compound, space group, method, result
Ag3Al4GaLa2, P-4m2, r2SCAN, occupation n_5d per La atom 2.2; centre of gravity of the occupied La 5d states with respect to the Fermi energy -1.96 eV; occupation n_4f per La atom 0.1; centre of gravity of the occupied La 4f states with respect to the Fermi energy -1.59 eV; occupation n_4d per Ag atom 9.7; centre of gravity of the occupied Ag 4d states with respect to the Fermi energy -5.58 eV
Al3Sc2Y, P4/mmm, r2SCAN, worst-axis ρ0λ 27.6 ×10⁻¹⁶ Ω m²
Fe6Ge6Mn, P6/mmm, r2SCAN, cell volume per atom 13.6 Å3/atom
InPd4Zn8, Pmm2, r2SCAN, cell volume per atom 15.2 Å3/atom